First-principles data

HSE06+D3 run on hexagonal lead(IV) sulfide (P63mc), temperature: 300 finished: BTE-predicted c-direction phonon thermal conductivity κph at room temperature in HSE06 = 1.74 W/(m·K)
r2SCAN+U run on triclinic Ni3Fe2(HPO3)4(SeO3)2·2H2O (P-1) finished: theoretical bandgap = 2.0 eV
r2SCAN meta-GGA run on monoclinic dicalcium ruthenate (P21/c) finished: rigidity modulus = 44 GPa, Young's modulus E = 120 GPa
derived from AMSET without the carriers' screening of phonons (r2SCAN's bands fitted to HSE06's, with spin-orbit coupling), and from the phonons' Boltzmann equation (r2SCAN) run on hexagonal Sr3GaN3 (P63/m), temperature: 300 finished: p-type zT_max at 900 K with κ_lat extrapolated from 300 K = 0.297
r2SCAN+U, with HSE06's ε∞ run on orthorhombic NaMnVO4 (Pnma) finished: low-frequency dielectric constant = 16
r2SCAN meta-GGA run on orthorhombic ZrIr (Cmcm), (010) surface finished: work function = 3.8 eV
r2SCAN+U run on BaCrO4 (Pnma), no spin finished: theoretical bandgap = 3.2 eV; vs experiment: BaCrO4 (Pnma): band gap = 2.6 eV
r2SCAN+rVV10 run on monoclinic Ho2Fe2Si2C (C2/m) finished: formation enthalpy = -0.6 eV per atom
r2SCAN meta-GGA run on half-Heusler MgNiSb, (110) surface, no spin finished: work function = 4.3 eV
r2SCAN meta-GGA run on orthorhombic Pt2InGa (Pmmn) finished: width of the spectral range with hyperbolic behavior = 0.00 eV, metric chroma (C*) = 2, lightness index L* = 77, a* = 0.00, b* component in CIE L*a*b* color space = 2, smallest eigenvalue of the plasma frequency tensor = 4.83 eV
r2SCAN meta-GGA run on Sc4RhIn (F-43m) finished: mean interband contribution to Im ε between 800 and 2500 nm = 40.8, average C_abs/V of a small sphere in water (λ = 700–1350 nm) = 5.3 μm² per μm³, average C_abs/V of a small sphere in water (λ = 400–700 nm) = 17.6 μm² per μm³
GGA-PBEsol run on ScTaRu2 (Fm-3m) finished: rigidity modulus = 109 GPa, Young's modulus E = 281 GPa